compound & system & functional & remark & QCC C_Q for Zn-67 [MHz] \\
\hline
amorphous InGaZnO4 of low density (5.53 g/cm³) & Zn atom (bonded to 5 O at 1.92 to 2.33 Å), defect-free, quenched sample 2 & LAK on r2SCAN geometries & such values missed their lab check; a learned potential made the glass & 18.0 \\